DFT results

With harmonic transition-state theory on RPBE//rev-vdW-DF2, we obtain for the reaction Ru(hfac)2(CO)2* → Ru(CF3C(O)CC(CF3)O)(hfac)(CO)2* + H* on Ru(0001) precovered with 23.9 B per nm² (1.59 nm² cell, hfac: hexafluoroacetylacetonate) (remark: the barrier may be too high, as the path starts above the reactants' lowest state; the search may have missed a lower arrangement of the layer; may be too fast, as any rise to the separated fragments isn't counted; the reactant is unbound in this method, so this means little) a log10 of the forward rate coefficient in s⁻¹ at 200 °C of -3.9, a log10 of the forward rate coefficient in s⁻¹ at 300 °C of -0.9 and a log10 of the forward rate coefficient in s⁻¹ at 400 °C of 1.2. With r²SCAN+rVV10, we obtain for Lu-substituted polar orthorhombic ZrO2 with Lu on 6.25% of cation sites and 1.56% of the O sites vacant to compensate it ((111) epitaxial film, 0% biaxial strain, alloy modeled by one Zr30Lu2O63 SQS, polarization reversal of 32 formula units along the lowest path found without constraints) (remark: not checked against measurements) a polarization reversal barrier of 28.0 meV per formula unit.